Simulation summary

When Ba5SiO4Br6 (C2/c) is calculated with r2SCAN+rVV10, the nearest-neighbour Si–O distance is 1.63 angstrom, the nearest-neighbour Ba–O distance is 2.61 angstrom and the nearest-neighbour Ba–Br distance is 3.15 angstrom. When PdBi3O7 (C2221) is calculated with r2SCAN, the nearest-neighbour Pd–O distance is 2.00 angstrom and the nearest-neighbour Bi–O distance is 2.23 angstrom. We ran r2SCAN+rVV10 on MnAgTe4 (C2/m) and found that its nearest-neighbour Ag–Te distance is 2.71 angstrom and its nearest-neighbour Mn–Te distance is 2.75 angstrom. When RuSrO4 (I41/a) is calculated with r2SCAN, the nearest-neighbour Ru–O distance is 1.77 angstrom and the nearest-neighbour Sr–O distance is 2.59 angstrom. When orthorhombic LaYO3 (Pnma) is calculated with r2SCAN, the nearest-neighbour Y–O distance is 2.24 angstrom and the nearest-neighbour La–O distance is 2.37 angstrom. We ran r2SCAN on Ti2SrBaO6 (I4mm) and found that its nearest-neighbour Ti–O distance is 1.85 angstrom, its nearest-neighbour Sr–O distance is 2.72 angstrom and its nearest-neighbour Ba–O distance is 2.77 angstrom. When 211 MAX phase AlZr2C is calculated with r2SCAN, the nearest-neighbour Zr–C distance is 2.30 angstrom and the nearest-neighbour Zr–Al distance is 3.06 angstrom. We ran r2SCAN+rVV10 on Sr6PN (C2/m) and found that its nearest-neighbour Sr–N distance is 2.66 angstrom and its nearest-neighbour Sr–P distance is 2.97 angstrom. When Fe2KRbP2 (P4mm) is calculated with r2SCAN+rVV10, the nearest-neighbour Fe–P distance is 2.31 angstrom, the nearest-neighbour K–P distance is 3.26 angstrom and the nearest-neighbour Rb–P distance is 3.37 angstrom. We ran r2SCAN+rVV10 on PtPdBa4 (C2/m) and found that its nearest-neighbour Ba–Pt distance is 3.11 angstrom and its nearest-neighbour Ba–Pd distance is 3.14 angstrom. When orthorhombic Sb2Se3 (Pnma) is calculated with r2SCAN+rVV10, the nearest-neighbour Sb–Se distance is 2.60 angstrom. We ran r2SCAN+rVV10 on rhombohedral MoS2 and found that its nearest-neighbour Mo–S distance is 2.40 angstrom.